Compound  Symmetry  System  Method  Volume [Å³ per atom]
BaAl2PbO6  R32  at 3 GPa  DFT-PBE  11